Compound; Case; Method; Remark; Result
Ru(0001) with O adatoms occupying 25% of the hcp hollow sites in a (2×2) array; "reaction MoCl5 → MoCl4* + Cl* at a full inhibitor layer of aniline (bound by aniline → C6H6N* + ½ H2; 4.0 per nm²), 1.76 nm² supercell"; optB88-vdW//r²SCAN+rVV10; "not checked against measurements; the top may be a constrained point on the way into the layer"; "saddle-point energy relative to the isolated reactants -0.81 eV; change in transition-state energy on inhibition, inhibited minus uninhibited, most favourable site on each surface 2.68 eV"
clean TiN(100); "reaction [C4H7O2]* + Mo(CO)6 → [C4H7O2]Mo(CO)5* + CO at a full inhibitor layer of butanoic acid (bound by nPrCOOH → C4H7O2* + ½ H2; 5.6 per nm²), less one molecule per cell,, 1.78 nm² supercell"; rev-vdW-DF2//r²SCAN+rVV10; "not checked against measurements; a higher saddle may lie on the way; an unconfirmed saddle"; "saddle-point energy relative to the isolated reactants 1.41 eV; transition-state energy relative to the adsorbed state 1.72 eV"
methyl-terminated amorphous SiO2 with residual OH (2.8 Si-CH3 and 1.4 OH per nm²), a model of SiOCH; "reaction O-H* + TiI4 → O-TiI3* + HI at a full inhibitor layer of (dimethylamino)trimethylsilane (bound by SiMe3(NMe2) + H* → SiC3H9* + C2H7N; 0.7 per nm²), 1.45 nm² supercell"; optB88-vdW//r²SCAN+rVV10; "not checked against measurements; one patch of a glass that a learned potential made; the slab may have a lower form"; "saddle-point energy relative to the isolated reactants 0.27 eV; transition-state energy relative to the adsorbed state 1.09 eV; change in transition-state energy on inhibition, inhibited minus uninhibited, most favourable site on each surface 0.54 eV; ΔE_r for forming the adsorbed products from the non-interacting reactants -0.28 eV; reaction energy to the fully separated products, referenced to the separated reactants 0.21 eV"
pristine Cu(110); "reaction Ru(tmm)(CO)3 → C7H5O3Ru* + H* (by C-H scission; Ru(tmm)(CO)3 = tricarbonyl(trimethylenemethane)ruthenium), 1.08 nm² supercell"; r²SCAN+rVV10; "this method missed its lab check on barriers; a higher saddle may lie on the way"; saddle-point energy relative to the isolated reactants -1.75 eV
(2×1) oxygen-covered W(110) surface (½ ML in threefold sites); "reaction Ru(EtCp)2 → C14H17Ru* + H* (by C-H scission, on the surface's metal atoms; Ru(EtCp)2 = bis(ethylcyclopentadienyl)ruthenium) at a full inhibitor layer of (dimethylamino)trimethylsilane (bound by SiMe3(NMe2) → SiC3H9* + C2H6N*; 1.2 per nm²), less one molecule per cell,, 1.70 nm² supercell"; r²SCAN+rVV10; not checked against measurements; "saddle-point energy relative to the isolated reactants -0.41 eV; transition-state energy relative to the adsorbed state 0.75 eV; change in transition-state energy on inhibition, inhibited minus uninhibited, most favourable site on each surface 0.08 eV; ΔE_r for forming the adsorbed products from the non-interacting reactants -1.13 eV"
amorphous HfO2 with 6.7 OH/nm²; "reaction O-H* + Hf(NMe2)4 → O-Hf(NMe2)3* + HNMe2 (Hf(NMe2)4 = tetrakis(dimethylamido)hafnium) at a full inhibitor layer of 1-hexyne (bound by BuCCH + OH* → C6H9* + H2O; 5.0 per nm²), 1.19 nm² supercell"; optB88-vdW//r²SCAN+rVV10; "not checked against measurements; from a constrained structure, not a true saddle; one patch of a glass that a learned potential made"; "saddle-point energy relative to the isolated reactants 4.65 eV; transition-state energy relative to the adsorbed state 5.71 eV; change in transition-state energy on inhibition, inhibited minus uninhibited, most favourable site on each surface 6.66 eV"
a-Si3N4 slab terminated by NH2 (4.3 nm⁻²) and NH (4.3 nm⁻²); "reaction [C2H3O2]* + MoCp2H2 → H* + [C2H3O2]MoH(C5H5)2 (MoCp2H2 = bis(cyclopentadienyl)dihydridomolybdenum) at a full inhibitor layer of acetic acid (bound by AcOH + NH2* → C2H3O2* + NH3; 4.3 per nm²), 1.16 nm² supercell"; r²SCAN+rVV10; "not checked against measurements; its edge-sharing tetrahedra may be unusually reactive; one patch of a glass that a learned potential made; the slab has a lower form"; "saddle-point energy relative to the isolated reactants 2.36 eV; transition-state energy relative to the adsorbed state 3.20 eV; ΔE_r for forming the adsorbed products from the non-interacting reactants 0.75 eV; reaction energy to the fully separated products, referenced to the separated reactants 1.33 eV"
hydroxylated rutile SnO2(110), with 4.7 terminal OH and 4.7 bridging OH per nm²; "reaction Ru(tmm)(CO)3 → Ru(tmm)(CO)2* + CO (Ru(tmm)(CO)3 = tricarbonyl(trimethylenemethane)ruthenium) at a full inhibitor layer of (dimethylamino)trimethylsilane (bound by SiMe3(NMe2) + H* → SiC3H9* + C2H7N; 2.3 per nm²), less one molecule per cell,, 1.29 nm² supercell"; r²SCAN+rVV10; "not checked against measurements; an unconfirmed saddle; sensitive to the slab's thickness"; "saddle-point energy relative to the isolated reactants 1.05 eV; transition-state energy relative to the adsorbed state 1.77 eV; change in transition-state energy on inhibition, inhibited minus uninhibited, most favourable site on each surface -0.04 eV"
pristine Mo(110); "reaction C8H20NSi* + H2 → SiMe2(nBu)(NMe2) + H* at a full inhibitor layer of butyl(dimethylamino)dimethylsilane (bound by SiMe2(nBu)(NMe2) → SiC8H20N* + ½ H2; 2.0 per nm²), 1.54 nm² supercell"; RPBE//r²SCAN+rVV10; "r2SCAN+rVV10 missed its lab check on layers' densities and losses; a barrierless path may exist; a higher saddle may lie on the way"; "saddle-point energy relative to the isolated reactants 0.25 eV; largest local barrier along the path, from an on-path minimum 1.25 eV"
amorphous Al2O3 with 7.2 OH/nm²; "reaction [C8H17O3P]H* + MoO2Cl2 → [C8H17O3P]MoO2Cl* + HCl at a full inhibitor layer of octylphosphonic acid (bound by OctPO3H2 → OctPO3H2*; 4.5 per nm²), less one molecule per cell,, 1.11 nm² supercell"; ωB97M-V//r²SCAN+rVV10; "not checked against measurements; from a constrained structure, not a true saddle; one patch of a glass that a learned potential made; the products lie above the transition state; the reference layer relaxed to a lower form; the slab has a lower form"; saddle-point energy relative to the isolated reactants -0.45 eV
hydroxylated monoclinic ZrO2(-111), with 4.5 bridging OH per nm², carrying the product of Mo(PhEt)2 → Mo(PhEt)* + PhEt; reaction Mo(PhEt)* + H2 → MoH(PhEt·H)*, 1.33 nm² cell; optB88-vdW//r²SCAN+rVV10; "not checked against measurements; a lower path may exist; the precursor's own reaction is doubtful"; saddle-point energy relative to the isolated reactants 0.20 eV
Si0.5Ge0.5(100) with OH on each dimer's Si and H on its Ge, on alternate sides of the row; "reaction O-[C3H9Si]* + MoO2Cl2 → O-MoOCl2(O[C3H9Si])* at a full inhibitor layer of (dimethylamino)trimethylsilane (bound by SiMe3(NMe2) + H* → SiC3H9* + C2H7N; 3.3 per nm²), less one molecule per cell,, 1.22 nm² supercell"; rev-vdW-DF2//r²SCAN+rVV10; "not checked against measurements; one random arrangement of the alloy"; "saddle-point energy relative to the isolated reactants 0.97 eV; transition-state energy relative to the adsorbed state 1.63 eV; ΔE_r for forming the adsorbed products from the non-interacting reactants -0.24 eV"